- Co2IrSi3 (No. 123): PBEsol+SOC mean density of states in a window of roughly ±0.2 eV centred on EF 0.676 states/eV per atom
- yavapaiite-type BaGeP2O8: WC (remark: doubtful: it includes the strain energy of another functional's geometry) ΔEf -2.37 eV/atom
- AgCuIn2Te4 (No. 121), +1% (001) biaxial strain: r2SCAN+D3(BJ) total energy per atom referenced to zero strain 0.966 meV per atom, direction-averaged in-plane stress σip (positive for tension) 0.486 GPa
- TiNbAgAl5 (No. 123): PBEsol volume 16.1 Å³/atom
- Ba2VO4 (No. 139), +2% (100) biaxial strain: MACE-MPA-0 (machine-learned potential) wavenumber of the lowest-lying optical phonon at the Brillouin zone centre (negative if imaginary) 84.32 1/cm
- SrTiF6 (No. 166): SOGGA static relative permittivity 18.9
- MgCdZnTe3 (No. 44): HSE06 (remark: doubtful: it includes the strain energy of another functional's geometry) ΔEf -0.73 eV/atom
- TaTi3 (No. 139), with the lattice vectors of TaAl3: r²SCAN avg. NN distance rNN 2.712 Å, average distance from the Ti site to its 12 nearest neighbors 2.813 Å